Computed values

formula & space group & case & theory & electron Schottky barrier in contact with GaN(10−10) from r2SCAN+rVV10 using HSE06 band edges [eV] & p-type Schottky barrier height on GaN(10−10) (r2SCAN+rVV10 with HSE06 band edges) [eV] \\
\hline
epsilon-Hf3N2 & - & partner: GaN(10-10), face: (0 0 1) & r²SCAN+rVV10 with HSE06's edges & 1.35 & 1.90 \\
hexagonal Nb3N2 & No. 182 & - & r²SCAN+rVV10 with HSE06's edges & 1.26 & 1.98 \\